a 3-atom Co cluster on α-cristobalite SiO2(101) with 4.9 Si-H per nm² (lowest flat-lying form) was studied in r2SCAN+rVV10 (remark: the flat form may be barely stable, or a saddle), where its min. d(Co–Co), intracluster equals 2.22 Å, its shortest distance to a surface H atom equals 1.57 Å, its sum of the Bader charges of the cluster atoms equals 0.27 e, its μ_spin(cluster), Hirshfeld equals 5.1 Bohr magnetons and its adhesion energy relative to the free cluster frozen in its supported geometry (positive = bound) equals 1.77 eV.